First-principles data

amorphous SiO2 with 4.1 OH per nm², trichloro(cyclopentadienyl)hafnium adsorbed, 1.45 nm² cell / transition-state theory on ωB97M-V//r2SCAN+rVV10 (remark: not checked against measurements; one patch of a glass that a learned potential made; the slab has a lower form) / Arrhenius desorption activation energy of the intact molecule at 250 °C: 1.17 eV / log10 of the rate coefficient for molecular desorption in s⁻¹ at 150 °C: 5.1 / log10 of the rate coefficient for molecular desorption in s⁻¹ at 250 °C: 7.8 / log10 of the rate coefficient for molecular desorption in s⁻¹ at 350 °C: 9.6 / log10 of the rate coefficient for molecular desorption in s⁻¹ at 450 °C: 10.8